Computed values

Compound & Space group & System & Theory & Remark & Result \\
\hline
Zr$_4$Mo$_2$C$_3$ & P3m1, trigonal & - & PET-OMat-S (machine-learned potential) & - & E$_{form}$ -0.45 eV atom⁻¹ \\
Zr$_2$Ir$_3$CuSi$_4$ & P$\bar{4}$m2, tetragonal & - & hybrid DFT (HSE06) & - & C$_{33}$ 273.1 GPa; C$_{44}$ 74.70 GPa; isotropic Poisson ratio (VRH) 0.386; longitudinal acoustic velocity (polycrystalline average) 5.219 km s⁻¹; v$_t$ (polycrystal) 2.246 km s⁻¹; θ$_D$ from elastic constants 303.4 K \\
IrCo$_2$NiGe$_4$ & Pm, monoclinic & - & MACE-MPA-0 (machine-learned potential) & without LO-TO splitting & top zone-centre optical mode 255 cm-1 \\
GeTiO3 & P4mm & at 12 GPa & SCAN & doubtful & electron effective mass m* 0.98 m_e \\